Simulation summary

- adsorbate-free In2O3(111) in the bixbyite structure, surface In atom (bonded to 5 O, and to N of the adsorbate; 1.0 Å below the adsorbate-free surface's top heavy atom; one of 2 alike) beside intact adsorbed Hf(NMe2)4, adsorbate coverage of 0.56 per nm²: HSE06 ΔSCF on r2SCAN+rVV10 geometries (remark: its lab check passed, but had no case like this) indium 3d5/2 core-electron binding energy shift (ΔCEBE) from the same level in the substrate 0.08 eV